{"compound": "Nb2VW", "space_group": "Fm-3m, No. 225", "method": "PET-OMat-S (machine-learned potential)", "shear modulus (Hill average) [GPa]": 23.54, "Young's modulus (Hill average) [GPa]": 67.83, "elastic constant C11 [GPa]": 265.1, "elastic constant C12 [GPa]": 155.0, "elastic constant C44 [GPa]": 12.21, "Poisson's ratio (Hill average)": 0.441}
{"compound": "Bi6O8ICl", "space_group": "I4/mmm, No. 139", "method": "MACE-MPA-0 (machine-learned potential)", "shear modulus (Hill average) [GPa]": 26.53, "Young's modulus (Hill average) [GPa]": 70.47, "highest zone-centre vibration of the computed cell [cm⁻¹]": 507.3, "energy of mixing from Bi3O4I and Bi3O4Cl in the P4/mmm structure [meV/atom]": 6.830, "Poisson's ratio (Hill average)": 0.328, "longitudinal speed of sound in a polycrystal [km/s]": 3.524}
{"compound": "KHSe3", "space_group": "P-1, No. 2", "method": "PET-OMat-S (machine-learned potential)", "remark": "doubtful: it relaxed to a cell whose proportions differ from the given one's by over 8%", "shear modulus (Hill average) [GPa]": 3.18, "Young's modulus (Hill average) [GPa]": 8.09, "Poisson's ratio (Hill average)": 0.272, "longitudinal speed of sound in a polycrystal [km/s]": 1.835, "transverse speed of sound in a polycrystal [km/s]": 1.026, "elastic Debye temperature [K]": 108.9}
{"compound": "Sr2Ni3Pd3Sn", "space_group": "P1, No. 1", "method": "PET-OMat-S (machine-learned potential)", "shear modulus (Hill average) [GPa]": 26.53, "Young's modulus (Hill average) [GPa]": 71.84, "highest zone-centre vibration of the computed cell [cm⁻¹]": 218.1, "energy of mixing from Sr2Pd6Sn and Sr2Ni6Sn in the C2/m structure [meV/atom]": 10.16, "Poisson's ratio (Hill average)": 0.354, "longitudinal speed of sound in a polycrystal [km/s]": 3.912}
{"compound": "Ba4Ca2SnGeTe8", "space_group": "C2/m", "method": "MACE-MPA-0 (machine-learned potential)", "shear modulus (Hill average) [GPa]": 20.76, "Young's modulus (Hill average) [GPa]": 52.29, "highest zone-centre vibration of the computed cell [cm⁻¹]": 163.2, "energy of mixing from Ba2CaSnTe4 and Ba2CaGeTe4 in the P2/m structure [meV/atom]": 0.318, "Poisson's ratio (Hill average)": 0.259, "longitudinal speed of sound in a polycrystal [km/s]": 3.541}
{"compound": "Ni5Cu7", "space_group": "P3m1, No. 156", "method": "EAM (force field)", "shear modulus (Hill average) [GPa]": 62.51, "Young's modulus (Hill average) [GPa]": 162.7, "elastic constant C11 [GPa]": 246.3, "elastic constant C12 [GPa]": 113.5, "elastic constant C13 [GPa]": 67.26, "elastic constant C33 [GPa]": 242.4}
{"compound": "Bi8O8TeS3", "space_group": "C2/m, No. 12", "method": "MACE-MPA-0 (machine-learned potential)", "shear modulus (Hill average) [GPa]": 25.59, "Young's modulus (Hill average) [GPa]": 68.65, "highest zone-centre vibration of the computed cell [cm⁻¹]": 516.9, "energy of mixing from Bi2O2S and Bi2O2Te in the Pnnm structure [meV/atom]": 14.51, "Poisson's ratio (Hill average)": 0.341, "longitudinal speed of sound in a polycrystal [km/s]": 3.445}
{"compound": "Ba2SrCaO4", "space_group": "P4/mmm, No. 123", "method": "SevenNet-0 (machine-learned potential)", "shear modulus (Hill average) [GPa]": 37.55, "Young's modulus (Hill average) [GPa]": 96.63, "highest zone-centre vibration of the computed cell [cm⁻¹]": 282.1, "Poisson's ratio (Hill average)": 0.287, "longitudinal speed of sound in a polycrystal [km/s]": 5.010, "transverse speed of sound in a polycrystal [km/s]": 2.739}
{"compound": "chalcopyrite MgSiP2", "space_group": "I-42d", "method": "PBEsol", "shear modulus (Hill average) [GPa]": 32.04, "Young's modulus (Hill average) [GPa]": 84.23, "elastic constant C11 [GPa]": 123.8, "elastic constant C12 [GPa]": 54.74, "elastic constant C13 [GPa]": 65.45, "elastic constant C33 [GPa]": 78.47}
{"compound": "Ag2SnSe2Te", "space_group": "Cmc21, No. 36", "method": "PBEsol", "shear modulus (Hill average) [GPa]": 12.66, "Young's modulus (Hill average) [GPa]": 34.96, "Poisson's ratio (Hill average)": 0.381, "longitudinal speed of sound in a polycrystal [km/s]": 3.314, "transverse speed of sound in a polycrystal [km/s]": 1.455, "elastic Debye temperature [K]": 159.8}
{"compound": "Mg3ZnGe2O8", "space_group": "R-3m, No. 166", "method": "rigid-ion Morse (force field)", "shear modulus (Hill average) [GPa]": 86.42, "Young's modulus (Hill average) [GPa]": 222.3, "highest zone-centre vibration of the computed cell [cm⁻¹]": 880.8, "energy of mixing from Mg2GeO4 and Zn2GeO4 in the Fd-3m structure [meV/atom]": 0.852, "Poisson's ratio (Hill average)": 0.286, "longitudinal speed of sound in a polycrystal [km/s]": 7.796}
{"compound": "Sc6Zr3SO2", "space_group": "C2/m, No. 12", "method": "MACE-MPA-0 (machine-learned potential)", "shear modulus (Hill average) [GPa]": 35.32, "Young's modulus (Hill average) [GPa]": 94.02, "highest zone-centre vibration of the computed cell [cm⁻¹]": 423.1, "energy of mixing from Sc2ZrO and Sc2ZrS in the Cmmm structure [meV/atom]": 35.77, "Poisson's ratio (Hill average)": 0.331, "longitudinal speed of sound in a polycrystal [km/s]": 5.589}
{"compound": "La6Co2Ni", "space_group": "P-31m, No. 162", "method": "PET-OMat-S (machine-learned potential)", "shear modulus (Hill average) [GPa]": 7.46, "Young's modulus (Hill average) [GPa]": 20.29, "elastic constant C11 [GPa]": 44.87, "elastic constant C12 [GPa]": 21.41, "elastic constant C13 [GPa]": 15.06, "elastic constant C33 [GPa]": 30.24}
{"compound": "MgZnSiO4", "space_group": "Imma", "method": "SevenNet-0 (machine-learned potential)", "shear modulus (Hill average) [GPa]": 61.35, "Young's modulus (Hill average) [GPa]": 162.8, "highest zone-centre vibration of the computed cell [cm⁻¹]": 720.8, "Poisson's ratio (Hill average)": 0.327, "longitudinal speed of sound in a polycrystal [km/s]": 7.486, "transverse speed of sound in a polycrystal [km/s]": 3.796}
{"compound": "MnCoZn2", "space_group": "I4/mmm", "method": "SevenNet-l3i5 (machine-learned potential)", "remark": "doubtful: it relaxed to a cell whose proportions differ from the given one's by over 8%", "shear modulus (Hill average) [GPa]": 48.11, "Young's modulus (Hill average) [GPa]": 130.3, "elastic constant C11 [GPa]": 195.6, "elastic constant C12 [GPa]": 124.7, "elastic constant C13 [GPa]": 135.0, "elastic constant C33 [GPa]": 167.1}
{"compound": "Hf3Zn2In", "space_group": "P4/mmm, No. 123", "method": "PET-OMat-S (machine-learned potential)", "shear modulus (Hill average) [GPa]": 41.79, "Young's modulus (Hill average) [GPa]": 110.3, "elastic constant C11 [GPa]": 138.9, "elastic constant C12 [GPa]": 87.38, "elastic constant C13 [GPa]": 83.48, "elastic constant C33 [GPa]": 132.5}